formula; method; length of the new boron–carbon bond in the first reaction product [Å]; Mayer bond order of the new B-C bond in the first product; q_B (Hirshfeld, product 1) [e]; newly formed Zn–C bond distance in product 2 [Å]; Mayer bond order of the new Zn-C bond in the second product; Hirshfeld charge on Zn in the second product [e]
gas-phase formation of B(CH2CH3)2(CH3) and Zn(C2H5)(CH3) from B(CH2CH3)(CH3)2 and Zn(C2H5)2 via ligand exchange; ωB97X-D3(BJ); 1.58; 1.12; 0.19; 1.94; 1.01; 0.48